Calculated properties

r²SCAN predicts that TiNiCuAl in F-43m (at 8 GPa) has a minimum optical phonon frequency ω_min at the Γ point (imaginary modes negative) of 150.2 1/cm.